Calculated properties

* zinc selenide, Al atom occupying a Zn lattice site, in its lowest form at each charge: DD-r2SCAN (remark: not checked against measurements) Ω_rel for q = +1 with EF at the valence-band maximum 3.5 Å³, relaxation volume in charge state +1 with the Fermi level at the conduction band minimum 14.7 Å³, sensitivity of the defect formation energy to biaxial tensile strain in the (001) plane, charge state +1, electron chemical potential at the VBM -12 meV/%, formation energy change per unit tensile strain under [110] uniaxial stress, q = +1, EF at the valence band maximum -6 meV/%
* AB-type thermal ALD of MoSi2 on silicon-terminated hexagonal MoSi2(10-11) (A = MoI4, B = SiH3CH3), doses: 10 Pa for 2 s then 100 Pa for 10 s, with 5 s purges: a mean-field microkinetic model on RPBE//rev-vdW-DF2 (worse than guessing on published processes) (remark: this model missed its lab check; growth from the precursor alone may be false; saturation is unsure, as dense layers rebuild the surface; no growth of MoSi2; that may be false, as this functional puts deposition too far uphill; not yet steady) net Mo GPC at 100 °C 0.026 atoms/nm², net Si GPC at 100 °C 0.010 atoms/nm²
* tetragonal ordered Ga0.5Al0.5Sb in P-4m2, vanadium atom occupying an Al lattice site, an ordered alloy: HSE06 (remark: spin-orbit coupling matters here, and is left out; less sure for a partly filled d or f shell; this method missed its lab check) ε(0/-1) − Ev 0.74 eV, Ec − ε(0/-1) 0.35 eV
* one Re atom on unsupported monolayer h-BN with a hole formed by removing one N and its three neighbours, its 6 rim atoms each bonded to one H, where it lands, in a periodic sheet of 74 atoms: r2SCAN+rVV10 HOMO energy relative to the vacuum level on the atom's side -4.81 eV, LUMO energy relative to the vacuum level on the atom's side -3.04 eV
* Si-terminated HfSi(210) (lattice constants b < c < a) with adsorbed CH2CCHC: RPBE//rev-vdW-DF2 (remark: the same calculation in rev-vdW-DF2 missed its lab check) energy of formation from CH4(g) and H2(g) 5.62 eV
* gaseous SnH3Cl, name: chlorotrihydridotin: G0W0@ωB97X-D3(BJ)//ωB97X-D3(BJ) ionization energy of occupied level 1, counted from the highest, degenerate levels grouped 11.4 eV
* reaction Zr(MeCp)(CH3)* → Zr(CH3)* + (MeCp)* on Si-terminated ZrSi2(021) (axes c < a < b): harmonic transition-state theory on optB88-vdW//rev-vdW-DF2 (remark: the same calculation in rev-vdW-DF2 missed its lab check on barriers; no saddle was found on the path) log10 kf(200 °C) in s⁻¹ -3.1, log10 kf(300 °C) in s⁻¹ 0.1, log10 kf(400 °C) in s⁻¹ 2.5, common logarithm of the rate constant of the back reaction in s⁻¹ per site, at 300 °C and unit coverages 8.0
* TiSi in Pnma, Os on Ti's site, rich limits set by the pure elements or spontaneous vacancies, ignoring other compounds: optB86b-vdW on r2SCAN geometries (remark: not checked against measurements) defect formation energy of dissolved Os, Ti-rich chemical potentials, bulk Os reference 2.13 eV, defect formation energy of dissolved Os, Si-rich chemical potentials, bulk Os reference 0.58 eV